Pb2Pd2K (C2/m, no. 12), (40-1) facet; DFT (r2SCAN); workfunction 3.6 eV
LaAsTe (Pnma, no. 62); DFT (r2SCAN); magnetic moment per atom 0.0 μ_B/atom
hexagonal Li3Sb (P6_3/mmc, no. 194), carriers: electrons; full matrix elements in PBEsol, on HSE06's bands; electron mobility μe (full matrix elements) 220 cm²/(V s)
BiNaCs2Cl6 (Fm-3m, no. 225); r2SCAN+rVV10; magnetic moment per atom 0.0 μ_B/atom
8H-ZnS (P63mc); Boltzmann equation in the hybrid HSE06; relative weight of the Wigner coherence term in κ_lat at 300 K (BTE with the HSE06 hybrid functional) 1.35 %; κL anisotropy (max/min) at 300 K from the HSE06 phonon BTE 1.35; HSE06 lattice thermal conductivity along the least conductive direction at 300 K 23.3 W/m-K; mode-averaged relative phonon linewidth ⟨Γ/ω⟩ (HSE06 + BTE, 300 K) 1.93 %
SnHfO4 (Cmmm, no. 65); HSE06+D3; V/N 12 Å^3/atom
AlLu3N2 (P6_3/mmc, no. 194); DFT (r2SCAN); D_calc 9.65 g/cm³; E_compound − E_competing phases 95 meV atom⁻¹; atomization energy per atom 5.80 eV/atom; DOS at EF 0.31 per eV per atom
MoTm2O6 (C2/c, no. 15); hybrid DFT (HSE06); D_calc 8.00 g/cm³; E_compound − E_competing phases -13 meV atom⁻¹